Calculated properties

A (11-20) film of RbCrVCl6 (about 9 Å thick, with I for the outermost Cl) was studied in HSE12s, where its highest spin magnetic moment among all atomic sites equals 3.744 μB.

Within r2SCAN+D3(BJ), a neutral O vacancy in BaCuO2 [P3121] (36-atom cell, from the pure elements) is found to have a ΔE_f of 2.18 eV.